Calculated properties

Within RPBE//r2SCAN+rVV10, the reaction O-WF5* + Me2NNH2 → O-WF4(NHNMe2)* + HF (co-reactant's ligand exchange; following O-H* + WF6 → O-WF5* + HF; the grafted W is bonded to one O of the surface) on α-cristobalite SiO2(101) with 4.9 single silanols per nm² (1.63 nm² cell) (remark: r2SCAN+rVV10 missed its lab check on barriers) is found to have an activation barrier (from the adsorbed state) of 1.91 eV, a transition-state energy (relative to the separated reactants) of 1.42 eV and a reverse barrier (from the adsorbed products) of 1.13 eV.
Within rev-vdW-DF2//r2SCAN+rVV10, the reaction F* + H* → HF(g) (recombinative desorption) at facing atoms of two dimer rows (Si-F and Si-H) on (001)-(2×1) surface of Si, clean away from the reaction site (2.36 nm² cell) (remark: r2SCAN+rVV10 missed its lab check on barriers; a state with two lone dangling bonds may have a lower, spin-polarized form) is found to have an activation barrier of 2.52 eV and a reverse barrier (from the adsorbed products) of 0.43 eV.
Within r2SCAN+rVV10, the reaction AsH2* + H* → AsH* + H2(g) (elimination from an adsorbed fragment; the group's H leaves with the other site's H) at the two atoms of one dimer (Ge-AsH2 and Ge-H) on otherwise H-saturated Ge(001)(2×1) (2.56 nm² cell) (remark: not checked against measurements) is found to have an activation barrier of 1.74 eV and an overall barrier (largest rise from any state to a later one, desorption included) of 1.74 eV.